Computed values

TASK predicts that N on O's site with added H near the interface of amorphous Al2O3 on amorphous InGa3Zn2O8 (6.3 Å into the amorphous InGa3Zn2O8 from interface 1) (remark: one site in one model; the glass itself may hold the carrier; the passivant doesn't stay bonded at the defect; includes a wider rearrangement of the stack; an unsure charge correction; the same calculation in HSE06 missed its lab check) has a +6/+5 CTL referenced to the VBM of amorphous InGa₃Zn₂O₈ of 0.66 eV and a +5/+4 CTL referenced to the VBM of amorphous InGa₃Zn₂O₈ of 1.82 eV.
optB86b-vdW on r2SCAN geometries gives vacancy-assisted gallium migration in RuTi in Pm3̄m, no. 221 (on the Ru sublattice, in a pair with one Ru vacancy) (remark: not checked against measurements) a binding energy of the solute–vacancy pair (positive values mean binding) of 0.04 eV.
GGA-PBEsol predicts that a single Nb adatom on Ru(10-10) (remark: the same calculation in r2SCAN+rVV10 missed its lab check on barriers; the search for paths was incomplete) has an E_a for hopping along the fast-diffusion direction of 0.247 eV and an activation energy for adatom hopping in the second easiest direction of 1.239 eV.
r²SCAN predicts that an O atom (bonded to 2 Ga and 1 Zn; 2.87 Å from the defect) at an O vacancy (charge 0; the missing O was bonded to 2 Ga and 1 Zn; nearest metals Ga at 1.7 Å, Zn at 1.9 Å, Ga at 2.9 Å, Ga at 3.0 Å and Ga at 3.6 Å) in amorphous Ga-Zn oxide (Ga:Zn = 1:1) (remark: not checked against measurements; a learned potential made the glass; includes a lasting rearrangement of the glass; with the core hole its sign may differ) has an initial-state O 1s core-level binding energy shift relative to the O average in the defect-free film of -0.10 eV and an initial-state chemical shift of the O 1s XPS binding energy from the same atom's defect-free value of 0.17 eV.
PBEsol on HSE06 geometries gives substitutional osmium on the aluminum site (Os(Al)) in alpha-Al₂O₃ (charge +3, spin 1, about C1 symmetry, nucleus: Os with 6 O at 1.83 to 1.96 Å, part of the defect and with the most spin) (remark: transition-metal guests' couplings missed their lab check; much of the isotropic part may be the PAW potential's error; the PAW potential made test molecules' isotropic parts too large; the orbital term is left out, and may be large; the isotropic part lacks core polarization) a ¹⁸⁹Os HFC constant a_iso of -212 MHz.
r²SCAN gives an In atom (bonded to 7 O; 3.20 Å from the defect) at an O vacancy holding two H (charge 0; as two H on metals; the missing O was bonded to 2 Ga; nearest metals Ga at 1.7 Å, Ga at 1.9 Å, Ga at 2.6 Å, In at 3.4 Å and In at 3.5 Å) in amorphous In-Ga oxide (In:Ga = 1:2) (remark: not checked against measurements; a learned potential made the glass; includes a lasting rearrangement of the glass; with the core hole its sign may differ) an initial-state In 1s core-level binding energy shift relative to the In average in the defect-free film of -0.10 eV and an initial-state chemical shift of the In 1s XPS binding energy from the same atom's defect-free value of 0.02 eV.
transition-state theory on rev-vdW-DF2//r2SCAN+rVV10 gives the etch step (*Si)2(*SiI)SiI + HF(g) → (*Si)2SiIF + *SiHI (HF breaking the Si-Si dimer bond) on Si(100)-(2×1), with one I on each dimer atom (1.18 nm² cell) (remark: r2SCAN+rVV10 missed its lab check on barriers; a higher saddle may lie on the way; a lower path may exist; includes the strain of a crowded layer) a log base 10 of the number of barrier crossings per second per open site from the gas at 25 °C and 1 Torr of -29.4, a log base 10 of the number of barrier crossings per second per open site from the gas at 250 °C and 1 Torr of -15.5, a log base 10 of the number of barrier crossings per second per open site from the gas at 600 °C and 1 Torr of -8.0, a log10(k/s⁻¹) for barrier crossing from the adsorbed state at 25 °C of -23.8 and a log10(k/s⁻¹) for barrier crossing from the adsorbed state at 250 °C of -8.8.
r2SCAN+rVV10 gives an O atom (bonded to Ru) of intact adsorbed RuO4 on bare (111)-oriented aluminum surface (adsorbed at a surface density of 0.91 × 10¹⁴ per cm²) (remark: at best metastable, as a reacted form is lower) a bond distance R(O–Ru) of 1.66 Å and a perpendicular height above the outermost heavy atom of the adsorbate-free substrate of 4.6 Å.
r2SCAN+rVV10 predicts that Be and Sn co-doped wurtzite GaN (12.5% and 12.5% of cation sites, respectively) (zero pressure, single Ga₃₆Be₆Sn₆N₄₈ SQS realization, lowest switching path found with all atoms free to move independently, 48 f.u.) has a saddle-point volume per cation site of 23.13 Å^3, a lattice parameter ratio c/a of the transition-state structure of 1.645 and a calculated bandgap (at the transition state) of 1.45 eV.
r²SCAN predicts that an excess Ir atom in non-crystalline CaMgSi₂O₆ (net charge +2, mean of per-cell minimum-energy sites) (remark: this method missed its lab check; a learned potential made the glass) has a nearest-neighbor distance of Ir of 1.99 Å.
HSE06 ΔSCF on r2SCAN+rVV10 geometries gives an N atom (in C9H24HfN3; bonded to 2 C and Hf; one of 3 alike) of the adsorbed product of the step Hf(NEtMe)4 → Hf(NEtMe)3* + NEtMe* on clean (0001) surface of α-quartz SiO₂, reconstructed into siloxane bridges (adsorbed at a surface density of 0.70 × 10¹⁴ per cm²) (remark: its lab check passed, but had no case like this; the product may have lower forms) a BE(N 1s) relative to E_vac of the surface prior to adsorption (single-line experimental calibration) of 403.07 eV.
r2SCAN on HSE06 geometries predicts that a tungsten–silicon defect pair (W(Hf)–Si(Hf)) in baddeleyite-type HfO₂ (charge 0, spin 1, about C1 symmetry, nucleus: O with 1 W at 2.03 Å and 2 Hf at 2.05 to 2.14 Å, 2.03 Å from the atom with the most spin) (remark: in a test radical the isotropic part was over 25% off the all-electron value) has a Fermi contact hyperfine coupling a_iso of ¹⁷O of -4.84 MHz and an electron–nuclear dipolar coupling constant T for ¹⁷O (A∥ = A_iso + 2T) of -2.42 MHz.
r²SCAN gives substitutional niobium on the gallium site (Nb(Ga)) in GaP (most stable configuration of each charge state) (remark: the spin is unsure; not checked against measurements) a relaxation volume for q = -1, E_F at the VBM of 6.3 Å^3, a relaxation volume for q = -1, E_F at the CBM of 9.3 Å^3, a lowest (most negative or least positive) strain derivative of the formation energy among defect orientations, (001) biaxial tension, charge state -1, Fermi level at the valence band maximum of -56 meV/%, a largest (most positive) strain derivative of the formation energy among defect orientations, (001) biaxial tension, charge state -1, Fermi level at the valence band maximum of -6 meV/%, a dE_f/dε for uniaxial stress ∥ [110] (ε > 0 in tension, q = -1, E_F = E_VBM, min. over orientations) of -27 meV/% and a max ∂E_form/∂ε for [110] uniaxial stress, tension positive, maximum taken over orientations, charge state q = -1, ε_F = VBM of -3 meV/%.
rev-vdW-DF2 predicts that the band of the symmetric Mo-O stretch of O bonded to three Mo (8 modes per cell) on O/Mo(110) (2×1), 0.5 ML in threefold hollow sites (simulation cell of 1.1 nm²) (remark: such values missed their lab check in r2SCAN+rVV10) has an intensity-weighted centroid of the harmonic frequencies of 585 cm-1.
HSE06+D3(BJ)//r2SCAN+rVV10 gives Fe_2 cluster on the bare buckled-dimer Ge(100) surface in its p(2×2) cell (most stable structure found, including reactions with the surface) (remark: the same calculation in r2SCAN+rVV10 missed its lab check; may include a change of the surface itself; an atom lies within the surface; includes the cost of raising sunken adatoms to the surface; it reacts with the surface, and a lower structure may well be missing) an E_b/n relative to isolated adatoms (positive = attractive) of -0.45 eV.
HSE gives a Si atom (bonded to 1 H at 1.48 Å and 3 Si at 2.32 to 2.33 Å; bonded to the added H; 2.1 Å into the Si from the interface) at a Si vacancy with added 2 H (charge -1; spin moment 1 μB; 3.4 Å into the Si from the interface) in a stack of SiO2 on Si(001) (model 3) (remark: one small model of the interface) an IAO-derived net atomic charge q(Si) in the ground state of -0.02 e.